Formula  System  Theory  Remark  Integrated spin density in charge state 0 [μB]  Length of the shortest bond formed by the As atom, with O, charge state 0 [angstrom]  q<sub>IAO</sub>(As), charge state 0 [e]  Hirshfeld spin on the main spin-bearing atom, C, q = 0 [μB]
arsenic in place of silicon close to where SiO<sub>2</sub> meets the polar surfaces of the 4H polytype of SiC  2.5 Å into the amorphous SiO2 from interface 2, the C face, (000-1), of 4H-SiC against SiO2, at a site bonded to 1 C + 3 O  HSE06 hybrid DFT  one site in one model  1  1.751  1.34  0.59